Computed values

With DFT (r2SCAN), we obtain for Ba3Al2Ge2 in #71 a formation energy of -0.6 eV/atom. With r²SCAN+rVV10, we obtain for C17H19IrOS in #2 a quadrupole coupling size (S) of 19.4 MHz and a highest NQR line (S) of 11.2 MHz. Calculations on Fe2GaO4 in C2/c with r²SCAN+U yield an electron density of states mass of 10 m_e, an effective density of conduction states at 300 K of 8.3e+20 per cm³, a distance to the next conduction band of its spin of 0.12 eV, a hole mass of 7.7 m_e, a hole density of states mass of 9.2 m_e and an effective density of valence states at 300 K of 7e+20 per cm³. Calculations on La2Pd6SbP in #59 with DFT (r2SCAN) yield a calculated band gap with spin-orbit coupling of 0.00 eV. With DFT (r2SCAN), we obtain for CaBiO3 in #146 an electron density of states mass of 6.8 m_e, an effective density of conduction states at 300 K of 4.4e+20 per cm³, a distance to the next conduction band of 1.79 eV, a hole mass of 6.6 m_e, a hole density of states mass of 8.5 m_e and an effective density of valence states at 300 K of 6.2e+20 per cm³. Calculations on AlVW2O8 in #13 with r²SCAN+U yield a magnetic moment of 0.0 μB/atom. With DFT (r2SCAN), we obtain for MgGeF6 in #149 an electron density of states mass of 0.62 m_e, an effective density of conduction states at 300 K of 1.2e+19 per cm³, a hole mass of 13 m_e, a hole density of states mass of 29 m_e, an effective density of valence states at 300 K of 4e+21 per cm³ and a distance to the next valence band of 0.00 eV. Calculations on AlAsS4 in #16 with hybrid DFT (HSE06) yield a calculated least direct gap of 3.07 eV and a calculated band gap with spin-orbit coupling of 2.97 eV. Calculations on Pa2SnS6 in #15 with r²SCAN+rVV10 yield an energy above hull of 89 meV/atom, a cohesive energy of 5.37 eV/atom, a density of 5.06 g/cm³ and a formation energy with spin-orbit coupling of -1.421 eV/atom. With DFT (r2SCAN), we obtain for Gd2Ni2Sn in Cmmm a states at the Fermi level per eV per atom of its element (Gd 5d) of 0.59, a states at the Fermi level per eV per atom of its element (Gd 4f) of 0.038, a states at the Fermi level per eV per atom of its element (Ni 3d) of 0.54, a states at the Fermi level per eV per atom of its element (Sn 5s) of 0.039 and a states at the Fermi level per eV per atom of its element (Sn 5p) of 0.54. With r²SCAN shifted to the HSE06 gap, we obtain for Ra2PuN3 in #63 a calculated onset above band gap of 0.27 eV, an onset of direct absorption at 10 per μm of 1.46 eV, a direct absorption at 589 nm of 10 per μm and an efficiency of an ideal solar cell 0.5 μm thick by direct absorption of 23.8 %. Calculations on Ca2MgPd3Ga4 in #115 with DFT (r2SCAN) yield an interband ε2 (3 eV) of 3.8 and an interband ε2 (5 eV) of 4.9. Calculations on HAsTeO5 in P21/c with hybrid DFT (HSE06) yield a calculated least direct gap of 4.78 eV, a calculated band gap with spin-orbit coupling of 4.58 eV and a calculated least direct gap with spin-orbit coupling of 4.74 eV. With DFT (r2SCAN), we obtain for VRe2Se4 in #1 an energy above hull of 53 meV/atom, a cohesive energy of 4.86 eV/atom, a density of 8.27 g/cm³ and a formation energy with spin-orbit coupling of -0.571 eV/atom. Calculations on CoRhIr2 in #12 with DFT (r2SCAN) yield a shear modulus of 176 GPa, a Young's modulus of 442 GPa, a Poisson ratio of 0.25, a density of 16.9 g/cm³, a hydrostatic bulk modulus of 300 GPa and a universal anisotropy index of 0.40. Calculations on WMoO4 in Cmmm with r²SCAN+U yield an electron density of states mass of 0.99 m_e, an effective density of conduction states at 300 K of 2.5e+19 per cm³, a distance to the next conduction band of its spin of 1.72 eV, a distance to the conduction bottom of the other spin of 1.02 eV, a hole mass of 1.6 m_e and a hole density of states mass of 1.6 m_e. With DFT (r2SCAN), we obtain for Ni3Pd3Se8 in R-3m a nearest neighbours (Ni–Se) of 2.29 Å and a nearest neighbours (Pd–Se) of 2.52 Å. With r²SCAN+U shifted to the HSE06 gap, we obtain for VO2 in #29 a calculated onset above band gap of 0.12 eV, an onset of direct absorption at 10 per μm of 2.35 eV, a direct absorption at 589 nm of 0.00 per μm and an efficiency of an ideal solar cell 0.5 μm thick by direct absorption of 17.9 %. Calculations on C24H26N2O14Zn2 in #2 with r²SCAN+rVV10 yield an elastic constant (C11) of 27.3 GPa, an elastic constant (C12) of 14.1 GPa, an elastic constant (C13) of 26.8 GPa, an elastic constant (C22) of 51.9 GPa, an elastic constant (C23) of 26.8 GPa and an elastic constant (C33) of 56.1 GPa. Calculations on Y6AuBi2 in P-62m with r²SCAN+rVV10 yield a calculated band gap of 0.0 eV. With DFT (r2SCAN), we obtain for K3CaIr2O9 in #194 a mean Bader charge (K) of 0.88 e, a mean Bader charge (Ca) of 1.61 e, a mean Bader charge (Ir) of 2.31 e and a mean Bader charge (O) of -0.98 e. With r²SCAN+rVV10, we obtain for Ta2NiS6 in #12 a plasma frequency of 1.36 eV, a rms Fermi velocity of 2.97 ×10⁵ m/s, a resistivity times mean free path of 89.9 ×10⁻¹⁶ Ω m², a lowest plasma frequency of 0.20 eV, a highest plasma frequency of 2.20 eV and a resistivity times mean free path along best axis of 35.9 ×10⁻¹⁶ Ω m². Calculations on Ni6Pt5Cu in #71 with DFT (r2SCAN) yield a calculated band gap with spin-orbit coupling of 0.00 eV. With r²SCAN+U, we obtain for MgNi2TeO6 in P21/c an electron density of states mass of 0.39 m_e, an effective density of conduction states at 300 K of 6.1e+18 per cm³, a distance to the next conduction band of its spin of 0.82 eV, a hole mass of 8.7 m_e, a hole density of states mass of 13 m_e and an effective density of valence states at 300 K of 1.2e+21 per cm³. With r²SCAN+rVV10, we obtain for RbEuAsS3 in #14 a bulk modulus of 27 GPa. Calculations on CrRh4Zn3 in #123 with DFT (r2SCAN) yield a mean Bader charge (Cr) of 1.02 e, a mean Bader charge (Rh) of -0.58 e and a mean Bader charge (Zn) of 0.43 e. With DFT (r2SCAN), we obtain for ScCu4Zn2Al in R-3m a mean Bader basin volume (Sc) of 10.4 Å³, a mean Bader basin volume (Cu) of 15.7 Å³, a mean Bader basin volume (Zn) of 13.8 Å³ and a mean Bader basin volume (Al) of 8.1 Å³. Calculations on TiIrGa in #189 with DFT (r2SCAN) yield a plasma frequency of 1.38 eV, a rms Fermi velocity of 2.90 ×10⁵ m/s, a resistivity times mean free path of 78.4 ×10⁻¹⁶ Ω m², a lowest plasma frequency of 1.06 eV, a highest plasma frequency of 1.51 eV and a resistivity times mean free path along best axis of 67.6 ×10⁻¹⁶ Ω m². Calculations on Mn5Ru3 in #65 with DFT (r2SCAN) yield a log moment slope with log volume of 0.90 and a hydrostatic bulk modulus of 158 GPa. With DFT (r2SCAN), we obtain for BaAg3Ge in #107 an electrons per atom (filled shells, Ge 4p) of 3.7 and a band centre from the Fermi level (filled shells, Ge 4p) of -2.30 eV. With DFT (r2SCAN), we obtain for Na2PtRh2O6 in #12 a volume of 12 Å³/atom. Calculations on ordered Mg0.5Zn0.5 in #63 with DFT (r2SCAN) yield an interband ε2 (3 eV) of 7.4 and an interband ε2 (5 eV) of 1.5.